[SG4] Cr2CaSrO8 [#119], (100) facet, 7.4 Å thick film: calculated band gap = 2.75 eV